At the RPBE//rev-vdW-DF2 level, the reaction CCHCHC* → 2 CHC* on Ir(100) (remark: not checked against measurements) shows a reaction energy at infinite separation of the adsorbed species of -0.27 eV.